First-principles data

bare (100) face of TiN, reaction Ru(EtCp)(dmpd) → Ru(dmpd)* + EtCp* (Ru(EtCp)(dmpd) = (2,4-dimethylpentadienyl)(ethylcyclopentadienyl)ruthenium) at a full inhibitor layer of butanal (bound by butanal → C4H7O* + ½ H2; 5.6 per nm²), 10 Pa gas pressure, 1.78 nm² cell by transition-state theory on r2SCAN+rVV10 (remark: not checked against measurements; a surface atom is drawn up, over an unknown barrier; from a constrained structure, not a true saddle; with estimated vibrations) -> log10 A (s⁻¹), reaction from the adsorbed state, 250 °C 13.9, log10(k/s⁻¹) from the adsorbed state at 250 °C -49.1
gallium in Cmcm, orthorhombic, after r2SCAN structural relaxation, unit cell with a < c < b by HSE06 hybrid DFT (remark: the lattice has imaginary phonons at 295 K in one or more functionals) -> Fermi velocity averaged over the Fermi surface 17.9 ×10⁵ m/s
polar orthorhombic ZrO2 (space group Pca2₁), ε_biax = -1%, (001) film, monodomain, axes: 1 long, 3 along P (P = 0 in fluorite) by r2SCAN+rVV10 -> e33^clamped-ion 0.68 C/m², ion-relaxation contribution to e33 -2.01 C/m², frozen-ion elastic constant C33 430 GPa
gaseous IrMe, name: methyliridium by r2SCAN-D4//ωB97X-D3(BJ) (remark: not checked against measurements) -> first vertical ionization energy 8.32 eV, adiabatic IE 8.30 eV, EA_v 1.04 eV, AEA 1.10 eV, vertical photodetachment energy of the anion 1.09 eV
one C solute atom at a substitutional site 3.4 Å under the FM Ni(100) surface, optimized geometry has C off its nominal site by rev-vdW-DF2 (remark: this method missed its lab check on pure metals) -> ΔE_subst with CH4(g) → C + 2 H2(g) as the C source and ferromagnetic Ni(s) as the Ni sink 3.05 eV, segregation energy relative to the equivalent site 5.2 Å below the surface (negative if this site is favored) 0.03 eV
gas-phase reaction Al(N(CH3)2)2Cp → Al(N(CH3)2)(CH3N)Cp + CH3 by CCSD(T)//PBE0-D3(BJ) (remark: not checked against measurements) -> reaction enthalpy at 298 K 345.9 kJ/mol
interstitial C at the coincidence interface of RuAl(110) with Ti(0001), one solute atom per 1.26 nm², matched at 10:18 surface cells, rotated by 5.3°, Ti strained by -2.2% and -4.2% by DFT (PBEsol) (remark: the same calculation in r2SCAN missed its lab check; an idealized interface, with no sites tried inside the Ti; a lower, rearranged form isn't counted; the conductor would break within itself first) -> change in ideal work of separation per segregant atom, Rice-Wang thermodynamic model, segregant on the Ti fracture surface (negative if embrittling) 0.02 eV
1T-hafnium disulfide in P-3m1, trigonal, W_i center by HSE06 hybrid DFT (remark: a lower state may be missing; a less sure level; this method missed its lab check on levels) -> zero-phonon energy for electron capture at a centre of charge +3 0.95 eV, d_FC (electron capture, initial charge state +3) 0.37 eV, average vibrational quantum for electron capture by a centre of charge +3 21 meV, lower bound to the Huang-Rhys S factor for electron capture at a centre in charge state +3 18.1, configuration-coordinate crossing-point barrier for electron capture by the +3 charge state 0.22 eV, peak emission energy E_em for electron capture at charge +3 (if radiative) 0.57 eV
amorphous 4:2:3 indium-gallium-zinc oxide, O atom (bonded to 1 In, 1 Ga and 1 Zn; 3.28 Å from the defect) at an O vacancy holding one H (charge -1; as H on metal; the missing O was bonded to 2 In and 1 Zn; nearest metals In at 1.7 Å, In at 2.1 Å, Zn at 2.1 Å, In at 3.4 Å and In at 3.5 Å) by r2SCAN meta-GGA (remark: not checked against measurements; a learned potential made the glass; metals trap two of the electrons, and in HSE06 such forms are almost never as stable as charge +1; without the cell's charged background, about 0.2 eV higher per unit of positive charge; with the core hole its sign may differ) -> initial-state ΔBE(O 1s) vs. the O mean in the defect-free film -0.19 eV, initial-state contribution to the O 1s binding energy shift, referenced to the same atom with no defect present 0.07 eV
4-cation-layer unsupported (101) slab of anatase TiO2 (space group I41/amd), 1 adsorbed NH3 per face in a 2×1 cell (39 Å²) by PBEsol on r2SCAN+rVV10 geometries (remark: not checked against measurements; these methods wrongly put other TiO2 phases below rutile) -> formation energy from bulk rutile (P42/mnm) and free NH3 molecules at 0 K -13.0 meV per cation, excess energy of the underlying bulk polymorph over bulk rutile (P42/mnm) -63.4 meV per cation
methylated a-SiO2 (SiOCH model) with 2.8 Si-CH3 and 1.4 OH per nm², bis(ethylcyclopentadienyl)ruthenium adsorbed on a full inhibitor layer of methanesulfonic acid (bound by MeSO3H + OH* → CH3SO3* + H2O; 0.7 per nm²), 1.45 nm² supercell by transition-state theory on optB88-vdW//r2SCAN+rVV10 (remark: not checked against measurements; one patch of a glass that a learned potential made; the slab may have a lower form; with estimated vibrations) -> Arrhenius E_des for intact molecular desorption at 250 °C 0.75 eV, log10(k_des/s⁻¹) for molecular desorption at 150 °C 9.2, log10(k_des/s⁻¹) for molecular desorption at 250 °C 11.0, log10(k_des/s⁻¹) for molecular desorption at 350 °C 12.1
hydroxylated β-Ga2O3(010), with 5.8 terminal OH and 5.8 bridging OH per nm², after adsorbing 1.5 HCl per nm², 1.37 nm² cell by r2SCAN+rVV10 (remark: from a provisional projection) -> ⟨ICOHP⟩ of H–O bonds, added H bound to 1 O -9.21 eV, mean H-O bond order (ICOBI) for added H bonded to 1 O 0.76
silicon, Mo_i center, total spin moment of 1 μB in the +1 charge state and 0 μB in the 0 charge state by r2SCAN + one-dimensional multiphonon theory with HSE06 coupling (remark: the carrier changes its orbital on the way; from an extrapolated curve; other routes probably dominate; such values missed their lab check badly, and real capture can be far faster) -> direct nonradiative multiphonon hole capture cross section at room temperature, initial charge state 0 3.1e-15 cm²
gaseous bis(tert-butylamino)silane (SiH2(NHtBu)2), C atom (bonded to N and 3 C; one of 2 alike), free molecule by HSE06 ΔSCF on r2SCAN+rVV10 geometries -> vacuum-referenced C 1s core-level binding energy calibrated against one experimental peak 291.45 eV, C 1s XPS peak shift in binding energy, referenced to C with 4 bonded H neighbours in CH4 vapour 0.60 eV
monoclinic hafnium oxide, S_O center, O site with 3 Hf ligands, mean bond length 2.08 Å, net spin moment 0 μB when the charge is +6 and 1 μB when it is +5, metastable geometry at charge +5 by r2SCAN meta-GGA (remark: it has rearranged away from the named sites; the same atoms are lower as another defect; one charge is never the lowest (negative U); an unsure charge correction; such values missed their lab check) -> E_rel (q = +6, from the q = +5 geometry) 2.50 eV, Huang–Rhys factor in charge state +6, starting from the geometry of charge state +5 41, effective mode energy in charge state +6, one-dimensional +6/+5 configuration coordinate 59 meV, E_rel (q = +5, from the q = +6 geometry) 1.59 eV, Huang–Rhys factor in charge state +5, starting from the geometry of charge state +6 48, effective mode energy in charge state +5, one-dimensional +6/+5 configuration coordinate 29 meV
H atom transfer from adsorbed CHNH to the Al-terminated Al3Ti(110) surface, leaving CNH* by harmonic transition-state theory on RPBE//rev-vdW-DF2 -> log₁₀ of the forward rate constant k_f (s⁻¹) at 200 °C 4.7, log₁₀ of the forward rate constant k_f (s⁻¹) at 300 °C 6.3, log₁₀ of the forward rate constant k_f (s⁻¹) at 400 °C 7.4, log10 of the site-normalized backward rate constant in s⁻¹ at unit coverages, 300 °C 10.1
reaction Ru(C6H6)(chd)* + O* → Ru(cyclo[CH2CHCHCHCHCH])(C6H6)* + OH* on Ru(0001) precovered with 5.0 O per nm², 1.59 nm² cell, chd: 1,3-cyclohexadiene by harmonic transition-state theory on optB88-vdW//rev-vdW-DF2 (remark: the same calculation in rev-vdW-DF2 missed its lab check on clean surfaces' barriers; may be too fast, as any rise to the separated fragments isn't counted) -> log₁₀(k_1/s⁻¹), forward step, per site with θ = 1 for each adsorbed reactant, T = 200 °C -1.8, log₁₀(k_1/s⁻¹), forward step, per site with θ = 1 for each adsorbed reactant, T = 300 °C 0.8, log₁₀(k_1/s⁻¹), forward step, per site with θ = 1 for each adsorbed reactant, T = 400 °C 2.7
one I atom replacing one Si atom 5.1 Å under the Si-terminated (011) face of PtSi, crystal axes b, a, c in order of increasing length by BEEF-vdW on rescaled rev-vdW-DF2 geometries (remark: the same calculation in rev-vdW-DF2 missed its lab check on pure metals) -> substitution energy ΔE_sub (I source: HI gas minus 0.5 H2, Si sink: solid Si) 3.63 eV
I2 on the γ-TiAl(110) surface terminated by Al by detailed balance with unit sticking on optB88-vdW//rev-vdW-DF2 (remark: the same calculation in rev-vdW-DF2 missed its lab check on binding energies) -> log10 of the desorption rate constant in s⁻¹ at 200 °C 1.7, log10 of the desorption rate constant in s⁻¹ at 300 °C 4.0, log10 of the desorption rate constant in s⁻¹ at 400 °C 5.6
the reaction CH2CCH* → CH2C* + CH* on Ir(111) by rev-vdW-DF2 (remark: this method missed its lab check) -> barrier height from the adsorbed reactant to the transition state 0.81 eV
Si dangling bond (three O back bonds) near the SiO2/Si(001) interface (model 2), 2.6 Å into the amorphous SiO2 from interface 1, total charge 0, reaction: Si• + HF → Si-F + H by RPBE (remark: one path at one site in one model; the released atom ends up bonded, not free; not checked against measurements) -> TS energy referenced to the separated reactants, neutral dangling bond and gas-phase HF 0.83 eV, ΔE(∞), reactants and products each at infinite separation -0.62 eV
HfO2:Si (Pca2₁, Si on 6.25% of cation sites), (001) film, -2% biaxial strain, Hf30Si2O64 SQS cell, homogeneous polarization switching via the tetragonal phase by r2SCAN+rVV10 (remark: this method missed its lab check; the tetragonal structure is distorted; real films switch at far lower fields) -> intrinsic coercive field from max. dE/dP along the path, forward switching 17.9 MV/cm, intrinsic E_c from the steepest slope of the path (backward) 17.3 MV/cm
gas-phase abstraction Ir(acac)(cod) + OH → Ir(CH3C(O)CHC(CH2)O)(cod) + H2O, acac: acetylacetonate, cod: 1,5-cyclooctadiene by transition-state theory with Eckart tunneling on PW6B95-D3(BJ)//ωB97X-D3(BJ) (remark: not checked against measurements; part of the path wasn't followed, so the barrier may be higher; overstated, as the saddle lies below the reactants) -> log10 rate constant (cm3 molecule-1 s-1, 100 °C, high-P limit) -11.9, log10 rate constant (cm3 molecule-1 s-1, 200 °C, high-P limit) -12.3, log10 rate constant (cm3 molecule-1 s-1, 300 °C, high-P limit) -12.6, log10 rate constant (cm3 molecule-1 s-1, 400 °C, high-P limit) -12.7
B atom adsorbed on Rh(111) at a B precoverage of 23.8 nm⁻², surface cell area 1.01 nm² by rev-vdW-DF2 (remark: this method missed its lab check on clean surfaces; the surface itself rearranges; the layer has a lower arrangement that the search missed) -> energy of formation from BH3(g) and H2(g) -1.90 eV, adsorption energy difference from the bare surface (positive if weaker) -0.61 eV